First-principles data

Within r2SCAN meta-GGA, La3Co13B2 in P6/mmm is found to have a DOS at EF of 0.93 per eV per atom. Within r2SCAN+rVV10, La4SiTeSe2 in P2/m is found to have a DOS at EF of 0.40 per eV per atom. Within r2SCAN meta-GGA, Sr2MgAu in Amm2 is found to have a DOS at EF of 0.67 per eV per atom. NbFe4B2 in Cmmm was studied in r2SCAN meta-GGA, where its DOS at EF equals 0.36 per eV per atom. Within r2SCAN meta-GGA, Hf3Ir7Si4 in C2/m is found to have a DOS at EF of 0.37 per eV per atom. Co2Ni9Ir in P4/mmm was studied in r2SCAN meta-GGA, where its DOS at EF equals 1.13 per eV per atom. Within r2SCAN meta-GGA, Ag5Au3 in I-4m2 is found to have a DOS at EF of 0.25 per eV per atom. Within r2SCAN+rVV10, BiSn5Te4 in I4/mmm is found to have a DOS at EF of 0.21 per eV per atom. YFeSn3 in Cmmm was studied in r2SCAN meta-GGA, where its DOS at EF equals 0.45 per eV per atom. Sc3RuGa3Ge2 in P-62m was studied in r2SCAN meta-GGA, where its DOS at EF equals 0.25 per eV per atom. La3PdPt2Pb3 in P-62m was studied in r2SCAN meta-GGA, where its DOS at EF equals 0.42 per eV per atom. PdSbSe4 in C2/m was studied in r2SCAN+rVV10, where its DOS at EF equals 0.64 per eV per atom. Mg3Rh2In2 in R-3m was studied in r2SCAN meta-GGA, where its DOS at EF equals 0.43 per eV per atom. Within r2SCAN+rVV10, V2S in P4/nmm is found to have a DOS at EF of 0.57 per eV per atom. Within r2SCAN meta-GGA, Y2Zn7Al in P-4m2 is found to have a DOS at EF of 0.43 per eV per atom. Within r2SCAN meta-GGA, Zr2FeCu in Fm-3m is found to have a DOS at EF of 0.74 per eV per atom.